DFT results

* H-transfer step N₂H₄(ad) + hfac(ad) → NH₂NH(ad) + hfacH(ad) on the (0001) facet of Ru, Hhfac: hexafluoroacetylacetone (enol), hfac: hexafluoroacetylacetonate: r2SCAN+rVV10//rev-vdW-DF2 (remark: the same calculation in rev-vdW-DF2 missed its lab check; a lower minimum lies just before the saddle) E_act vs. separately adsorbed reactants 0.37 eV
* Al₃Zr (zirconium trialuminide) in I4/mmm, substitutional Al on the Zr sublattice paired with a single Zr vacancy, tetragonal D0₂₃ phase, Pearson symbol tI16: RPBE + transition-state theory with r2SCAN vibrations (remark: the same calculation in r2SCAN missed its lab check on diffusion in compounds; a lower path may exist; an unusually large prefactor, for which the harmonic approximation is untested) base-10 logarithm of the c-axis defect diffusivity in cm²/s at 300 °C -38.9
* amorphous Al2O3 on amorphous In3GaZn2O8, O atom (bonded to 3 Al at 1.73 to 1.89 Å; 2.9 Å from the defect's centre; 3.2 Å into the amorphous Al2O3 from the interface) at an O vacancy with added N (charge -1; 5.3 Å into the amorphous Al2O3 from the interface) in a stack: PBEsol ΔSCF on HSE06 geometries (remark: atoms' shifts narrowly missed their lab check; one small model of the interface) O 1s BE shift vs. the same atom without the defect -0.43 eV, initial-state term of ΔEB(O 1s) relative to the same atom in the defect-free model -0.43 eV, final-state contribution to the O 1s core-level shift relative to the same atom without the defect 0.00 eV
* low-density amorphous InGaZnO₄ (5.24 g/cm³), Ga atom (bonded to 4 O; 3.76 Å from the defect) at an O vacancy holding one H (charge +1; as H on metal; the missing O was bonded to 1 In and 2 Zn; nearest metals Zn at 1.8 Å, In at 2.2 Å, Zn at 2.9 Å, Ga at 3.1 Å and Ga at 3.2 Å): r²SCAN (remark: such values missed their lab check; a learned potential made the glass) ⁷¹Ga NMR quadrupolar coupling parameter C_Q 17.5 MHz, ηQ 0.74
* OH/H-terminated Si(100)-(2×1) (one of each per dimer, all OH on the same side of the dimer row), reaction O-H* + InMe3 → O-InMe2* + CH4 (first ligand exchange), computational cell spanning 1.18 nm^2: r2SCAN+rVV10 saddle-point distance R(H···C) of the bond formed in the reaction 1.54 Å, saddle-point distance R(In···O) of the bond formed in the reaction 2.31 Å, TS bond length of the scissile O-H bond 1.11 Å, TS bond length of the scissile In-C bond 2.46 Å, lower limit on νi of the TS imaginary mode 670 1/cm
* Ni2Al3 in P-3m1, (0001) surface, outer planes as cut: Ni/Al/Ni/Al at depths of 0.0/0.7/1.4/2.4 Å, axes: 4.0 × 4.0 × 4.9 Å: rev-vdW-DF2 (remark: not checked against measurements) work function Φ 4.82 eV
* the reaction AlCl* + H* → Al* + HCl* on Rh(111): rev-vdW-DF2 (remark: this method puts whole depositions too far uphill) reaction energy with each species adsorbed separately 2.03 eV
* gaseous RuCp(allyl), name: (allyl)(cyclopentadienyl)ruthenium: PBE0-D3(BJ)//ωB97X-D3(BJ) (remark: not checked against measurements) VIE 6.91 eV, ionization energy (adiabatic) 6.63 eV, vertical electron affinity (VEA) 0.28 eV, adiabatic electron affinity EA_ad 0.65 eV, anion vertical electron detachment energy (VEDE) 1.02 eV
* [AuI(H₂O)] species in an aqueous medium, singlet with a linear ligand arrangement: ωB97M-V/SMD//B3LYP-D4 with no outer waters energy of the highest occupied molecular orbital -8.926 eV, LUMO energy (may be a diffuse state) 0.386 eV, continuum-model energy of solvation -74.7 kJ mol⁻¹, dipole moment μ 10.41 D
* α-quartz silica in P3₂21, defect pair of silicon-site germanium and an oxygen self-interstitial, charge +2, spin 1, about C1 symmetry, nucleus: Ge with 4 O at 1.69 to 1.91 Å, part of the defect, 3.3 Å from the atom with the most spin: r2SCAN on HSE06 geometries ⁷³Ge quadrupolar coupling constant -59.3 MHz, Voronoi spin population of the atom 0.000 electrons
* a-InGaZnO (In:Ga:Zn = 1:1:2), O atom (bonded to 1 In and 3 Zn; 3.71 Å from the defect) at an O vacancy holding one H (charge +1; as H on metal; the missing O was bonded to 1 In and 3 Zn; nearest metals Zn at 1.8 Å, In at 2.1 Å, Zn at 2.3 Å, Zn at 2.5 Å and Zn at 3.6 Å): HSE06 on r2SCAN geometries (remark: such values missed their lab check; a learned potential made the glass) ¹⁷O quadrupolar coupling constant C_Q 2.92 MHz
* S-substituted GaAs (F-43m, 3.12% S occupancy on the As site, 6.9×10²⁰ cm⁻³), periodically repeated neutral dopants, lattice constants fixed at the undoped r2SCAN values: r²SCAN (remark: not checked against measurements; rough, as the carriers share unlike valleys) theoretical Eg(strained) − Eg(unstrained) for the dopant-induced lattice strain alone -0.026 eV